SevenNet-0+D3(BJ) (machine-learned potential) gives Na1 O8 Ta3 [Pmmn, no. 59] (+2.4% strain applied along the [010] axis) an energy relative to the unstrained cell of 2.815 meV/atom and a uniaxial stress, positive in tension of 2.641 GPa.